Simulation summary

We ran r2SCAN with a full core hole on an O atom (neighbours Ga at 1.85 Å (which has 4 O), In at 2.10 Å (5 O), In at 2.19 Å (6 O)) in amorphous indium gallium zinc oxide with an atomic ratio of In:Ga:Zn = 3:1:1 (no defects, quench #2, broadening = 1 eV, energy calibrated to expt. ZnO peak) (remark: such values missed their lab check; a learned potential made the glass) and found that its X-ray absorption onset E_onset at the O K edge (0.25 Mb criterion) is 532.02 eV, its centroid energy of the O K-edge absorption spectrum between 528 and 548 eV is 538.21 eV, its O K-edge XAS peak position (1st of 2 peaks) is 533.8 eV and its position of the 2nd of 2 oxygen K-edge absorption peaks is 537.5 eV.